DFT results

Formula & Symmetry & System & Method & ΔHf [eV atom⁻¹] \\
\hline
LaZn2Al2 & I4/mmm, #139 & - & r²SCAN & -0.51 \\
Ti3Fe4Si & P4/mmm, #123 & - & r²SCAN & -0.34 \\
Sb5Te4 & C2/m & no spin & r²SCAN & -0.08 \\
TiRh7 & Fm-3m, #225 & - & r²SCAN & -0.35 \\
Hg2P2Se6 & C2/m, #12 & - & vdW-DF3-opt2 & -0.07 \\
BeCN2 & Cmc21, #36 & - & r²SCAN & -0.60 \\
LaO(OH) & Pmn21, #31 & - & r²SCAN & -2.76 \\
Ac2Ge2O7 & Cmc21, #36 & - & r²SCAN & -2.73 \\
Ca2Pt2Si & C2/c & - & GGA-PBEsol & -1.00 \\
Cd5Sb2Br4 & I-4, #82 & - & r²SCAN+rVV10 & -0.55 \\
LiTlTe2 & I-42d, #122 & - & r²SCAN+rVV10 & -0.52 \\
SrTiCl6 & P1, #1 & - & r²SCAN & -2.18 \\